Calculated properties

Formula & Case & Theory & Remark & Shortest edge of the pseudocubic cell [Å] & Middle edge of the pseudocubic cell [Å] & Longest edge of the pseudocubic cell [Å] \\
\hline
Al/Ta co-doped tetragonal Hf$_{0.5}$Zr$_{0.5}$O$_{2}$ (P42/nmc) with 6.25% Al and 6.25% Ta on the cation sites & lattice-matched to the polar phase's (001) plane under -2% biaxial strain, own minimum-energy orientation, cation disorder from a single Hf$_{14}$Zr$_{14}$Al$_{2}$Ta$_{2}$O$_{64}$ SQS & DFT (LDA) & not checked against measurements; the tetragonal cell is distorted, and is tetragonal only on average & 4.859 & 5.089 & 5.188 \\
HfO$_{2}$ (Pbcn, SG 60) with titanium at 37.5% of cation sites & zero pressure, one Hf$_{20}$Ti$_{12}$O$_{64}$ SQS & DFT-PBEsol & not checked against measurements & 4.779 & 5.072 & 5.638 \\
tetragonal (P42/nmc) ZrO2 with Ti on 6.25% of the cation sites & clamped to the polar phase's (001) plane at -1% biaxial strain, in its own lowest orientation, one quasi-random Zr30Ti2O64 cell & DFT-PBEsol & not checked against measurements & 4.980 & 5.082 & 5.196 \\
Al-substituted polar orthorhombic ZrO$_{2}$ with Al on 6.25% of cation sites and 1.56% of the O sites vacant to compensate it & lattice-matched to the polar phase's (001) plane under -1% biaxial strain, own minimum-energy orientation, cation disorder from a single Zr$_{30}$Al$_{2}$O$_{63}$ SQS & DFT-r2SCAN & not checked against measurements & 5.004 & 5.112 & 5.223 \\
monoclinic (P21/c) HfO2 with Y on 6.25% of the cation sites and compensating vacancies on 1.56% of the O sites & clamped to the polar phase's (001) plane at -2% biaxial strain, in its own lowest orientation, one quasi-random Hf30Y2O63 cell & DFT (LDA) & not checked against measurements & 4.893 & 5.090 & 5.307 \\
Mg/Ta co-doped tetragonal ZrO$_{2}$ (P42/nmc) with 3.12% Mg and 6.25% Ta on the cation sites & zero pressure, one Zr$_{29}$Ta$_{2}$MgO$_{64}$ SQS & r2SCAN+rVV10 & not checked against measurements & 5.070 & 5.071 & 5.201 \\
tetragonal (P42/nmc) Hf0.5Zr0.5O2 with Ca on 3.12% of the cation sites and compensating vacancies on 1.56% of the O sites & clamped to the polar phase's (111) plane at +1% biaxial strain, in its own lowest orientation, one quasi-random Zr16Hf15CaO63 cell & DFT-PBEsol & not checked against measurements & 5.078 & 5.078 & 5.191 \\
tetragonal (P42/nmc) HfO2 with Ca on 3.12% of the cation sites, compensating vacancies on 1.56% of the O sites and uncompensated vacancies on 1.56% of the O sites & stress-free, one quasi-random Hf31CaO62 cell & DFT-PBEsol & not checked against measurements; the tetragonal cell is distorted, and is tetragonal only on average & 5.061 & 5.070 & 5.157 \\